Computed values

According to hybrid DFT (HSE06), B_Al–V_N in wurtzite AlN (M_tot = 0 μ_B at q = +3, M_tot = 1 μ_B at q = +2) has a ΔQ (+3/+2) of 3.04 amu^½ Å and a maximum displacement of any atom between the q = +3 and q = +2 geometries of 0.38 Å. At the PBE0-D3(BJ)//ωB97X-D3(BJ) level, gaseous CoCp(CO)(OH2)⁺ (doublet, cation of: aqua(carbonyl)(cyclopentadienyl)cobalt) shows an electronic energy difference E(quartet) − E(doublet) of 0.32 eV.